Within RPBE ΔSCF on r2SCAN+rVV10 geometries, a C atom (bonded to 3 H and C; 5.1 Å above the adsorbate-free surface's top heavy atom; one of 3 alike) of intact adsorbed Mo(NtBu)2(NMe2)2 on Ru(0001) slab with an ordered (2×2) overlayer of O adatoms in threefold hcp positions (¼ monolayer) (surface concentration Γ = 0.57 nm⁻²) (remark: not checked against measurements; the hole is probably overscreened in this small cell; a charge-transfer final state, so the main line may lie higher) is found to have a core-level C 1s binding-energy shift (relative to C bonded to 3 H and C in gaseous Mo(NtBu)2(NMe2)2, after adding the adsorbate-free surface's work function) of 0.57 eV.
Within PBEsol on HSE06 geometries, Hf_Y-Ca_Y in cubic Y₂O₃ [Ia3̄, no. 206] (charge -1, spin 1/2, on the Y site with 6 O at a mean 2.28 Å and the Y site with 6 O at a mean 2.28 Å, about C1 symmetry, nucleus: Y with 6 O at 2.27 to 2.35 Å, with the most spin) (remark: hardly checked against measurements for such a metal; the orbital term is left out, and may be large; the isotropic part lacks core polarization) is found to have an isotropic HFCC of ⁸⁹Y of -50.3 MHz and a ⁸⁹Y dipolar hyperfine coupling constant T (A∥ = A_iso + 2T) of -1.87 MHz.
Ta diffusion by exchange with a vacancy in HfC [Fm3̄m, no. 225] (Hf-site substitutional–vacancy pair, vacancy also on the Hf site) was studied in r2SCAN meta-GGA (remark: not checked against measurements), where its Eb(solute–vacancy), with Eb > 0 for attraction equals 0.20 eV.
an undercoordinated Si atom with three O neighbours near the interface of 4H-SiC/SiO₂ on the polar faces of the 4H-SiC (4.6 Å into the amorphous SiO2 from interface 1, the Si face, (0001), of 4H-SiC against SiO2, total charge 0, reaction: Si• + H2S → Si-SH + H) was studied in HISS (remark: one path at one site in one model; an end point may not be fully relaxed; the path dips below its start; not checked against measurements), where its forward barrier height equals 0.35 eV and its ΔE = E_final − E_initial equals 0.19 eV.
Within r2SCAN meta-GGA, an O atom (bonded to 1 Ga and 2 Zn; 3.12 Å from the defect) at an O vacancy holding one H (charge +1; as H on metal; the missing O was bonded to 1 Ga and 3 Zn; nearest metals Zn at 1.7 Å, Zn at 2.1 Å, Ga at 2.7 Å, Zn at 2.7 Å and Ga at 3.5 Å) in In-Ga-Zn oxide (amorphous, 1:3:6 metal atomic ratio) (remark: such values missed their lab check; a learned potential made the glass) is found to have a ¹⁷O NMR quadrupolar coupling parameter C_Q of 3.56 MHz and an asymmetry parameter η of the electric field gradient tensor of 0.53.
Sn diffusion by exchange with a vacancy in NbC [Fm3̄m, no. 225] (Nb-site substitutional–vacancy pair, vacancy also on the Nb site) was studied in r2SCAN meta-GGA (remark: not checked against measurements; an upper bound; activation energies built on it missed their lab check), where its barrier to long-range 3D migration equals 4.72 eV and its highest transition-state energy among the impurity hops, referenced to the ground-state impurity–vacancy complex equals 1.76 eV.
the F-43m ZnSe host with copper incorporated at 3.12% of the zinc lattice positions (6.9×10²⁰ cm⁻³) (non-SOC calculation, ordered array of neutral impurities, host at its undoped r2SCAN lattice constants) was studied in LAK on r2SCAN geometries (remark: not checked against measurements; its carriers are neither clearly free nor bound; the valence band edge is ill-defined), where its computed average energy above Ev of the dopant-induced gap band in the minority-spin channel equals 0.17 eV, its computed offset from the valence band maximum to the lower edge of the minority-spin in-gap dopant band equals 0.09 eV, its computed top of the minority-spin in-gap impurity band relative to the VBM equals 0.27 eV, its electron filling of the in-gap impurity band (minority spin) equals 52 %, its dopant (Cu) contribution to the spin-minority defect band in the gap equals 42 % and its weight of the minority-spin in-gap impurity band on the neighbors of Cu equals 25 %.
a shorted BaTiO₃-based FeCAP (P4mm phase, (001) orientation) with Pt(001) electrodes (N = 17 cation planes, BaO-terminated, fcc Pt with the film's in-plane lattice constant, sharp-interface single-domain model, Sr on all terminal cation sites of the top interface, upward polarization, plane numbering starting at the bottom interface) was studied in r2SCAN+rVV10 (remark: not checked against measurements), where its layer-resolved density of states at EF for cation layer 1 equals 0.013 per eV per cation, its layer-resolved density of states at EF for cation layer 2 equals 0.021 per eV per cation, its layer-resolved density of states at EF for cation layer 3 equals 0.00030 per eV per cation, its layer-resolved density of states at EF for cation layer 4 equals 0.0015 per eV per cation, its layer-resolved density of states at EF for cation layer 5 equals 1.1e-05 per eV per cation and its layer-resolved density of states at EF for cation layer 6 equals 0.00012 per eV per cation.